Calculated properties

r2SCAN-D4//ωB97X-D3(BJ) run on electron-impact cracking of CHCl₂Br gas to CCl₂Br⁺ + H + 2e⁻ finished: thermochemical threshold energy at 0 K = 11.65 eV